First-principles data

r2SCAN run on ZrRh5Ga4 (P4/mmm, tetragonal) finished: ε″ (interband, 0.5 eV) = 35, ε″ (interband, 0.75 eV) = 26, ε″ (interband, 1 eV) = 24, ε″ (interband, 1.25 eV) = 26, ε″ (interband, 1.5 eV) = 26, ε″ (interband, 2 eV) = 18
r2SCAN run on Ba2Pt4SnAs3 (P-4m2, tetragonal) finished: ε″ (interband, 3 eV) = 8.0, ε″ (interband, 5 eV) = 8.0
r2SCAN run on Ni5GeB2 (I4/mcm, tetragonal) finished: ε″ (interband, 0.5 eV) = 63, ε″ (interband, 0.75 eV) = 49, ε″ (interband, 1 eV) = 40, ε″ (interband, 1.25 eV) = 29, ε″ (interband, 1.5 eV) = 24, ε″ (interband, 2 eV) = 17
r2SCAN run on SrCaPd (Pnma, orthorhombic) finished: ε″ (interband, 0.5 eV) = 51, ε″ (interband, 0.75 eV) = 41, ε″ (interband, 1 eV) = 38, ε″ (interband, 1.25 eV) = 25, ε″ (interband, 1.5 eV) = 16, ε″ (interband, 2 eV) = 7.6